First-principles data

With ωB97M-V//ωB97X-D3(BJ), we obtain for the gas-phase dissociative electron attachment e⁻ + GeH3(OSiMe3) → GeH3⁻ + OSiMe3 (remark: not checked against measurements) a thermochemical onset at 0 K of 2.75 eV.